Formula; Symmetry; Theory; Remark; E_form [eV/atom]
cubic F6HgRb2Zn; Fm-3m; SCAN; doubtful: it includes the strain energy of another functional's geometry; -2.48